Within PET-OMAD-S+D3(BJ) (machine-learned potential), ordered In0.375Ga0.625N [P3m1] is found to have a formation energy of -0.38 eV/atom.
EuPtY [Pnma] was studied in PBE+U, where its formation energy equals -0.81 eV/atom.